DFT results

a-SiCN:H with 39 at.% H (modeled as Si36N22C28H54), reaction Si-H + HF → Si-F + H2 of one molecule with one Si-H bond, at one 1.5 Å bond picked as typical, with the attacked Si bonded to 1 H, 1 N and 2 C, and the leaving H to 1 Si, with the molecule beside it, before it reacts / r²SCAN+rVV10 (remark: the glass is a bond-switching model) / distance of the departing hydrogen atom from the attacked silicon atom 1.49 Å / interatomic distance from the attacked Si center to the F of the reacting molecule 3.96 Å / distance between the attacking molecule's fluorine and the transferring hydrogen 1.00 Å / distance between the leaving H and the transferred H 2.80 Å